According to r2SCAN+rVV10 with HSE06 band edges, a CaF$_2$(111) (Fm$\bar{3}$m)/HfSe$_2$(0001) (P$\bar{3}$m1) junction has a barrier height for holes going from CaF$_2$ to HfSe$_2$ of -3.74 eV and a barrier height for electrons going from HfSe$_2$ to CaF$_2$ of 4.76 eV.
According to r2SCAN+rVV10 with HSE06 band edges, a SrF$_2$(111) (Fm$\bar{3}$m)/SrSb$_2$O$_6$(11$\bar{2}$0) (P$\bar{3}$1m) junction has a barrier height for holes going from SrF$_2$ to SrSb$_2$O$_6$ of -1.67 eV and a barrier height for electrons going from SrSb$_2$O$_6$ to SrF$_2$ of 2.54 eV.
According to r2SCAN+rVV10 with HSE06 band edges, Pnma CaSnO3(001) on Imma MgB7(010) has a barrier height for holes going from CaSnO$_3$ to MgB$_7$ of -3.23 eV and a barrier height for electrons going from MgB$_7$ to CaSnO$_3$ of -1.18 eV.
At the r2SCAN+rVV10 with HSE06 band edges level, an AgInS$_2$(101) (I$\bar{4}$2d)/InP(110) (F$\bar{4}$3m) junction shows a barrier height for holes going from AgInS$_2$ to InP of -0.250 eV and a barrier height for electrons going from InP to AgInS$_2$ of -0.179 eV.